| Crystal | System | Functional | Remark | Reaction energy (each species adsorbed separately) [eV] |
|---|---|---|---|---|
| the reaction Mo(CH3NCH2)(N(CH3)2)3* → Mo(N(CH3)2)3* + CH3NCH2* on Mo(321) | - | r²SCAN+rVV10//rev-vdW-DF2 | this method puts whole depositions too far uphill | -1.95 |
| dissociation of cyclo[CH(O)CH2CH2CHCHCH]* into chd* and O* on the Ru(10-15) surface | chd: 1,3-cyclohexadiene | r²SCAN+rVV10//rev-vdW-DF2 | not checked against measurements | -1.38 |